{"formula": "KCuIF", "sg": "P3m1, #156", "xc": "r2SCAN+rVV10 shifted to the HSE06 gap", "direct-transition absorption onset at α = 1 × 10⁴ cm⁻¹ [eV]": 3.15, "calculated E_onset − E_g [eV]": 0.02, "direct-transition absorption onset at α = 10 × 10⁴ cm⁻¹ [eV]": 4.76, "direct optical absorption coefficient α at λ = 589 nm [per μm]": 0.00, "limiting efficiency of a 0.5-micrometre-thick solar cell based on the direct absorption spectrum [%]": 3.0}
{"formula": "Na2MgSnBr6", "sg": "R3", "xc": "r2SCAN+rVV10 shifted to the HSE06 gap", "direct-transition absorption onset at α = 1 × 10⁴ cm⁻¹ [eV]": 4.01, "calculated E_onset − E_g [eV]": 0.13, "direct-transition absorption onset at α = 10 × 10⁴ cm⁻¹ [eV]": 4.08, "direct optical absorption coefficient α at λ = 589 nm [per μm]": 0.00, "limiting efficiency of a 0.5-micrometre-thick solar cell based on the direct absorption spectrum [%]": 0.0}
{"formula": "Li2Sc2NpS6", "sg": "C2/m, #12", "xc": "r2SCAN shifted to the HSE06 gap", "direct-transition absorption onset at α = 1 × 10⁴ cm⁻¹ [eV]": 2.98, "calculated E_onset − E_g [eV]": 0.18, "direct-transition absorption onset at α = 10 × 10⁴ cm⁻¹ [eV]": 3.60, "direct optical absorption coefficient α at λ = 589 nm [per μm]": 0.00, "limiting efficiency of a 0.5-micrometre-thick solar cell based on the direct absorption spectrum [%]": 4.6}
{"formula": "Rb2SrCuF6", "sg": "I4/mmm, #139", "xc": "r2SCAN shifted to the HSE06 gap", "direct-transition absorption onset at α = 1 × 10⁴ cm⁻¹ [eV]": 5.29, "calculated E_onset − E_g [eV]": 0.70, "direct-transition absorption onset at α = 10 × 10⁴ cm⁻¹ [eV]": 6.27, "direct optical absorption coefficient α at λ = 589 nm [per μm]": 0.00, "limiting efficiency of a 0.5-micrometre-thick solar cell based on the direct absorption spectrum [%]": 0.0}